Simulation summary

Task: estimate the GGA-PBEsol result for a (100)-oriented film of AgCuIn4 (about 10 Å thick, with Pd for the outermost In) (remark: doubtful).
Answer: density of electronic states g(E) within roughly 0.2 eV on either side of the Fermi level 0.289 states/eV per atom

Q: What does GGA-PBEsol give for the (001) surface of MnAu2 in I4/mmm (17.2 Å film)?
A: The density of electronic states g(E) within roughly 0.2 eV on either side of the Fermi level is 0.440 states/eV per atom, the spin polarization near E_F is -33.10 % and the largest local spin magnetic moment μ_spin is 3.908 μ_B.

Task: estimate the r2SCAN meta-GGA result for the (110) tetragonal tantalum dioxide surface in #141 (7.1 Å film).
Answer: density of electronic states g(E) within roughly 0.2 eV on either side of the Fermi level 0.098 states/eV per atom

Task: estimate the GGA-PBEsol result for the (10-10) trigonal AuCuSn2 surface in #164 (11.2 Å film).
Answer: density of electronic states g(E) within roughly 0.2 eV on either side of the Fermi level 0.474 states/eV per atom